First-principles data

We ran Stillinger-Weber (force field) on ZnCdHg4S2Se4 (Cm) (+3% biaxial strain in the (100) plane) and found that its cell volume per atom is 26.9 Å^3/atom. We ran r2SCAN on Ta₃Ni (Pm-3n, no. 223) and found that its electronic density of states near the Fermi level (within about 0.2 eV) is 0.925 states/eV per atom, its G_VRH is 104.3 GPa, its modulus of elasticity (Hill average) is 269.3 GPa, its stiffness matrix element C11 is 429.0 GPa, its stiffness matrix element C12 is 107.0 GPa and its stiffness matrix element C44 is 77.50 GPa. When Na₂UF₆ (Immm, no. 71) is calculated with SevenNet-l3i5 (machine-learned potential), the G_VRH is 18.71 GPa, the modulus of elasticity (Hill average) is 48.43 GPa, the νH is 0.294, the polycrystalline longitudinal sound velocity is 3.570 km s⁻¹, the transverse elastic wave velocity in the polycrystal is 1.927 km s⁻¹ and the θD^el is 262.2 K. When Sc₄AsSe₃ (Cmmm, no. 65) is calculated with r²SCAN+rVV10, the calculated band-gap energy is 0.00 eV. When pyrite-type PbO₂ (Pa-3, no. 205) (ε = +3% along [111], all other strain components zero) is calculated with r2SCAN, the mean NN distance is 2.205 Å, the d_min(Pb–first shell) is 2.196 Å and the longest Pb–neighbour distance in the first coordination sphere is 2.250 Å. When Mn₂Fe₃Co₂ (Cm, no. 8) (strained +5.4% in shear between [010] and [001]) is calculated with PBEsol+DMFT, the largest long-lived d-shell local moment in the paramagnetic state is 2.010 Bohr magnetons and the maximum equal-time d-shell moment is 2.717 Bohr magnetons. When CO2 (Pa-3) (at 6 GPa) is calculated with TASK (remark: doubtful), the conduction-band effective mass is 4.81 m_0. When PbTi₂NbO₆ (Fm-3m, no. 225) (pressure: 8 GPa) is calculated with r2SCAN (remark: doubtful: a missing or small moment may come from starting with too little spin, or none), the lattice parameter a is 7.662 Å, the ρ_calc is 7.262 g/cm^3, the mean NN distance is 2.074 Å and the Nb-site bond length averaged over the 12 nearest neighbours is 2.709 Å. When Pb₈S₅SeTe₂ (P2/m, no. 10) (+3% uniaxial strain parallel to [001]) is calculated with PET-MAD-S 1.6 (machine-learned potential), the strain-induced change in total energy is 3.319 meV per atom and the uniaxial stress (+ tensile, − compressive) is 1.241 GPa. When TiMoAuAl₅ (Pmm2, no. 25) is calculated with PBEsol, the minimum optical phonon frequency ω_min at the Γ point (imaginary modes negative) is 89.18 cm⁻¹. When ordered Mg₀.₅Zn₀.₅Pt₃ (Fm-3m, no. 225) ((111) biaxial strain, ε = -1.6%) is calculated with AM05, the electronic density of states near the Fermi level (within about 0.2 eV) is 0.871 states/eV per atom. When Cu₂HgHfS₃Se (Cm, no. 8) is calculated with r2SCAN, the conduction-band effective mass is 0.51 m_0. We ran SevenNet-l3i5 (machine-learned potential) on Ag5Si (C2/m) (remark: without LO-TO splitting) and found that its highest-frequency Γ mode without LO–TO splitting is 251 cm⁻¹. When MgZrCu (P4/nmm) is calculated with HSE06 (remark: without LO-TO splitting), the highest-frequency Γ mode without LO–TO splitting is 246 cm⁻¹. When Sn₄Pb₂STe₅ (P3m1, no. 156) is calculated with r2SCAN, the conduction-band effective mass is 0.14 m_0. When Ti₅Cr (Cmmm, no. 65) is calculated with r²SCAN+rVV10, the electronic density of states near the Fermi level (within about 0.2 eV) is 1.117 states/eV per atom. When U₂Mn₃Si (P6₃/mmc, no. 194) is calculated with LDA, the electronic density of states near the Fermi level (within about 0.4 eV) is 1.688 states/eV per atom and the maximum spin magnetic moment on a single atom is 0.000 Bohr magnetons. When UFe₄Si₄ (I4/m, no. 87) is calculated with r2SCAN (remark: not the ground state; doubtful), the cell volume per atom is 14.4 Å^3/atom. We ran HSE06 on YWN3 (C2/c) (at 5 GPa) and found that its longest W–neighbour distance in the first coordination sphere is 1.916 Å and its relative volume variation is -8.020 %. We ran r2SCAN on a two-dimensional crystal of ZrSnTeS₃ (remark: doubtful: differences from other cells or methods may come from unequal k-meshes, smearings or other settings) and found that its average in-plane Young's modulus Y2D is 55.62 N/m. When Zr₄CoSe₈ (C2/m, no. 12) is calculated with PET-OMat-S (machine-learned potential), the cell volume per atom is 23.0 Å^3/atom. When Ba₆NiCu (P-31c, no. 163) is calculated with vdW-DF2, the electronic density of states near the Fermi level (within about 0.4 eV) is 0.744 states/eV per atom. When Sc₃Co₄Zn (R-3m, no. 166) is calculated with PET-OMat-S (machine-learned potential), the minimum optical phonon frequency ω_min at the Γ point (imaginary modes negative) is 119.2 cm⁻¹. We ran r2SCAN on Mg₂MnTeO₆ (P1, no. 1) (parallel (FM) spin order) and found that its maximum spin magnetic moment on a single atom is 4.483 Bohr magnetons.